DFT results

r²SCAN run on chalcopyrite As2SiZn (#122) finished: incompressibility = 77 GPa